Computed values

At the HSE06 level, LiMg4GaO6 (space group P3112, No. 151) shows a net magnetization of 0.0 μ_B/atom.